DFT results

crystal; space group; system; method; result
WGeSi; C2/m; biaxial ε_∥ = +2.4%, (010) plane; LAK; density of states within about 0.4 eV of the Fermi level 0.161 states/eV per atom
MgZr₁₁Si₈; P4/m; -; PBE; density of states within about 0.4 eV of the Fermi level 0.626 states/eV per atom
La₃TiSc₂O₉; Cmmm; at the lattice parameters of La₃TiAl₂O₉; r²SCAN; density of states within about 0.4 eV of the Fermi level 0.323 states/eV per atom
Co₂Ni₃Si₁₀; R3̄m; biaxial ε_∥ = +0.8%, (0001) plane; PBEsol; "density of states within about 0.4 eV of the Fermi level 0.227 states/eV per atom; energy relative to the unstrained cell 1.683 meV/atom; mean in-plane stress, positive in tension 2.622 GPa"